BaPdAl (Pbcm, orthorhombic)
functional: r2SCAN
ΔE_f: -0.6 eV/atom

YTiO₃Cl (C2/m, monoclinic)
functional: PBEsol
ΔE_f: -3.2 eV/atom

SrAg (Pm3̄m, cubic)
functional: PBE
ΔE_f: -0.3 eV/atom

ZrBeSi (P6̄m2, hexagonal)
functional: r2SCAN+rVV10
ΔE_f: -0.8 eV/atom

Ac₃Hf₂N₆ (I4/mmm, tetragonal)
functional: r2SCAN
ΔE_f: -1.6 eV/atom

SnWO4 (P213)
functional: r2SCAN+rVV10
ΔE_f: -2.0 eV/atom
expt.: SnWO4 (phase not stated): formation enthalpy -1163 kJ/mol (298 K)

Bi₂ClF (C2/m, monoclinic)
functional: optB86b-vdW
ΔE_f: -1.2 eV/atom

magnesium thiocyanate (Mg(SCN)₂) (C2/m, monoclinic)
functional: r2SCAN
ΔE_f: -0.3 eV/atom

Y2Al (Pnma)
functional: r2SCAN
ΔE_f: -0.3 eV/atom

BiTa₂Se₄ (R3̄m, rhombohedral)
functional: r2SCAN+D4
ΔE_f: -0.8 eV/atom

Sc₂TiPt₃ (Cmmm, orthorhombic)
functional: r2SCAN
ΔE_f: -1.2 eV/atom

RbSc(SO₄)₂ (C2/m, monoclinic)
functional: r2SCAN+rVV10
ΔE_f: -2.3 eV/atom